When the gas-phase reaction HfCp(OiPr)3 → HfCp(OiPr)2 + OiPr is calculated with PBE0-D3(BJ), the Hf-O distance to the leaving ligand in the reactant is 1.927 Å, the total Wiberg-Mayer bond order to the leaving ligand is 0.98, the relaxed force constant of the bond that breaks is 338 N/m, the Bader charge on the leaving ligand in the reactant is -0.67 e and the electronic dissociation energy to unrelaxed fragments is 503 kJ/mol.
We ran HSE06 (partly with r2SCAN force constants) + T-matrix and Boltzmann transport on Sn replacing Ga (Sn_Ga) in zinc-blende GaP (F-43m) (charge state +1, free-carrier scattering neglected) (remark: the same calculation in r2SCAN missed its lab check on dopants that give free carriers; the defect's scattering is probably a little low) and found that its threshold defect concentration (lowering the lattice thermal conductivity at 300 K by 10%) is 8.1e+18 cm⁻³ and its threshold defect concentration (lowering the lattice thermal conductivity at 300 K by 50%) is 1.3e+20 cm⁻³.
We ran HSE06 hybrid DFT on Cl replacing Te (Cl_Te) in ZnTe (F-43m) (remark: spin-orbit coupling matters here, and is left out; this method missed its lab check) and found that its transition level above valence band (+1/-1) is 1.78 eV and its transition level below conduction band (+1/-1) is 0.55 eV.
We ran B3LYP-D4/C-PCM on the fourth transition state in the aqueous cleavage of the Si-O bond of SiF3-OSi(OH)F2 (a cluster model of SiO2) by F⁻ (3 further explicit waters, etchant at 1 mol/L, associative path; at this point: Si-O breaks) (remark: the vibrations don't confirm a saddle) and found that its Si-O distance (bond to the leaving group) is 2.434 Å and its magnitude of the imaginary frequency is 15 cm-1.
When gaseous W(CO)4(SMe2)⁻ (doublet, anion of: tetracarbonyl(dimethyl sulfide)tungsten) is calculated with ωB97X-D3(BJ), the highest Hirshfeld spin population on one carbonyl ligand is 0.28 and the Hirshfeld spin population on the dimethyl sulfide ligand is 0.07.
When a pair of neutral N and In atoms in vacuum (lowest-lying state found, central collision (b = 0), energy in the centre-of-mass frame) is calculated with scalar-relativistic PBE0 (remark: not checked against measurements), the distance of closest approach (at 1 eV) is 1.619 Å, the distance of closest approach (at 3 eV) is 1.511 Å, the distance of closest approach (at 10 eV) is 1.327 Å, the distance of closest approach (at 30 eV) is 1.116 Å, the distance of closest approach (at 100 eV) is 0.863 Å and the distance of closest approach (at 300 eV) is 0.649 Å.
We ran RPBE//rev-vdW-DF2 on the reaction AlH3(N(CH3)3)* → AlH3* + N(CH3)3* on Ru(0001) precovered with 13.8 Al per nm² (simulation cell of 1.02 nm² in the surface plane) (remark: an adsorbed state may be short-lived; the surface itself rearranges; no saddle, as the path falls straight to the products) and found that its energy of the proposed path's top above the adsorbed reactant is 0.15 eV.
We ran HSE06 on r2SCAN geometries on a Zn atom (bonded to 4 O; 2.82 Å from the defect) at an O vacancy holding two H (charge +2; as one H on metal and a hydroxyl; the missing O was bonded to 2 In and 2 Zn; nearest metals Zn at 1.8 Å, Zn at 2.3 Å, In at 2.5 Å, In at 2.6 Å and Zn at 2.8 Å) in a-InZnO (In:Zn = 1:3) (remark: such values missed their lab check; a learned potential made the glass; the sign means little, as η is near 1) and found that its quadrupole coupling C_Q of ⁶⁷Zn is -22.8 MHz.
When cyclo[C(CH3)CH2CH2CHCH] adsorbed on Si-terminated HfSi(210) (axes b < c < a) is calculated with RPBE//rev-vdW-DF2 (remark: the same calculation in rev-vdW-DF2 missed its lab check), the formation energy (against CH4(g) and H2(g)) is 6.88 eV.
We ran ωB97M-V//r2SCAN+rVV10 on InMe3 adsorbed on α-cristobalite SiO2(101) with 4.9 single silanols per nm² (coverage 0.61 per nm², intact) (remark: the same calculation in r2SCAN+rVV10 missed its lab check) and found that its adsorption energy (negative if bound) is -0.85 eV.
We ran PW6B95-D3(BJ)//ωB97X-D3(BJ) on the gas-phase RhCl(CO)2···BH3 adduct formed prior to ligand exchange to RhH(CO)2 and BH2Cl (multiplicity = 1) (remark: not checked against measurements) and found that its enthalpy at 298 K relative to the separated reactants is -92.3 kJ/mol.
When a freestanding (100)-oriented nonpolar Pbcn HfO2 thin film with a thickness of 6 cation layers (Miller indices based on a 4.9 × 5.7 × 5.2 Å unit cell, relaxed in-plane lattice constants, areas taken before relaxation, unpassivated) is calculated with one-shot HSE06 on r2SCAN+rVV10 orbitals and geometries (remark: not checked against measurements), the surface energy (mean of both faces) is 1.9 J/m², the energy relative to the bulk monoclinic (P21/c) phase is 640.2 meV per cation and the energy of the crystal that it was cut from relative to the bulk monoclinic (P21/c) phase is 65.4 meV per cation.